Q: What does r²SCAN give for Bi-V?
A: The lattice constant a is 3.962 Å, the density is 11.16 g/cm³ and the mean distance to the nearest neighbour is 3.432 Å.
When Bi (native bismuth, R-3m) is measured, the density is 9.8 g/cm³.